DFT results

compound & space group & case & theory & remark & result \\
\hline
intermetallic OsIr$_2$(105) & I4/mmm & - & r²SCAN+rVV10 & - & E$_{vac}$ − E$_F$ 5.3 eV \\
BaCdH4 & Pnma & - & r²SCAN & - & ΔH$_f$ -0.3 eV atom⁻¹ \\
NiFeHfTi$_2$Mo$_{17}$S$_{39}$ & P1 & - & r²SCAN & - & V/N 19 Å3/atom \\
CuIn2AsTe2 & I-4m2 & (001) surface & r²SCAN+rVV10 & - & E$_{vac}$ − E$_{VBM}$ 4.9 eV \\
ordered Cd$_{0.5}$Zn$_{0.5}$Sn$_{0.5}$Ge$_{0.5}$N$_2$ & Pc & - & r²SCAN+rVV10 & - & calculated min. direct gap 0.98 eV \\
potassium barium vanadium oxide KBaVO$_4$ & Pnma & - & r²SCAN & - & magnetic moment per atom 0.0 μB per atom \\
DyHoErYO6 & Ibca & - & HSE06 & 4f levels left out & calculated bandgap 5.5 eV \\
GeMoO5 & Cmcm & - & r²SCAN+U & - & ΔH$_f$ -1.8 eV atom⁻¹ \\
Pd4Au2Hg2Sb & Cmmm & - & r²SCAN & - & ΔH$_f$ -0.2 eV atom⁻¹ \\
intermetallic ZrWCo$_4$ & F-43m & - & r²SCAN & - & V/N 13 Å3/atom \\
Ni$_5$GeBi & I4/mmm & - & LDA & - & compression modulus 168 GPa \\
yttrium molybdenum oxide YMoO$_3$ & Pnma & - & r²SCAN+U & - & ΔH$_f$ -3.0 eV atom⁻¹ \\
GeTeS & P2$_1$/c & - & r²SCAN+rVV10 & - & ΔH$_f$ -0.2 eV atom⁻¹ \\
Cu$_2$BeSiTe$_4$ & I-4 & H in an interstitial position & the study of a defect in HSE06 (with r²SCAN's lattice and size correction) & - & HSE06 donor ionization energy 1.00 eV; defect acceptor charge transition level (CTL) relative to E$_V$ from the HSE06 hybrid functional 0.45 eV; deepest defect level from the nearest band edge (HSE06) 0.45 eV; formation energy of interstitial H⁺ at the valence band maximum (HSE06, relative to H$_2$ gas) 1.56 eV \\
Sr$_2$GeAs$_2$ & Pmc2$_1$ & - & r²SCANh & - & magnetic moment per atom 0.0 μB per atom \\
radium niobium oxide RaNb$_2$O$_6$ & Fd-3m & - & r²SCAN & - & density 6.06 g/cm3; decomposition energy ΔE$_d$ (compound minus competing phases) 91 meV atom⁻¹; E$_{coh}$ 6.48 eV atom⁻¹ \\
barium bismuth sulfide BaBi$_2$S$_4$ & R-3m & - & HSE06 with spin-orbit coupling & - & calculated bandgap 1.0 eV \\
gallium oxide Ga$_2$O$_3$ & Pnma & - & r²SCAN+rVV10 & - & magnetic moment per atom 0.0 μB per atom \\
intermetallic ThPdIn & P-62m & - & r²SCAN & - & compression modulus 107 GPa \\
ScTaFe2 & Fm-3m & - & r²SCAN & - & magnetic moment per atom 0.0 μB per atom \\
La6Zn4O13 & Cm & - & r²SCAN+U & - & compression modulus 98 GPa \\
TiMnCo & Imma & - & r²SCAN & - & magnetic moment per atom 1.0 μB per atom \\
NaGdCd$_{10}$O$_8$S$_4$ & P1 & - & HSEsol & - & calculated bandgap 1.4 eV \\
Mg$_2$PI & Pna2$_1$ & - & HSE06 & - & magnetic moment per atom 0.0 μB per atom \\